DFT results

The Nb(Zr)–Sr(Zr) complex in monoclinic zirconia (charge 0, spin 1/2, about C1 symmetry, nucleus: Zr with 7 O at 2.03 to 2.25 Å, 3.12 Å from the atom with the most spin) was studied in r²SCAN on HSE06 geometries (remark: this charge is never the stable one; the isotropic part lacks core polarization; in a test radical the isotropic part was over 25% off the all-electron value), where its ⁹¹Zr anisotropic hyperfine coupling constant b (A∥ = a + 2b) equals 0.23 MHz.

C on O's site next to Sr on Hf's site in HfZrO4 [Pc] (polar orthorhombic phase, Hf and Zr in alternate (001) planes, charge +1, spin 1/2, on the O site with 2 Hf and 2 Zr at a mean 2.19 Å, about C1 symmetry, nucleus: Zr with 7 O at 2.01 to 2.31 Å, 3.26 Å from the atom with the most spin) was studied in PBEsol on HSE06 geometries (remark: this charge is never the stable one; the isotropic part lacks core polarization), where its ⁹¹Zr anisotropic hyperfine coupling constant b (A∥ = a + 2b) equals -2.34 MHz.